Computed values

Q: What does r2SCANh give for TlGa25SbAs25 (P1)?
A: The computed band-gap energy is 1.31 eV.

Task: estimate the DFT-r2SCAN result for MoVZn2RbO8 (R3, rhombohedral).
Answer: compression modulus 31 GPa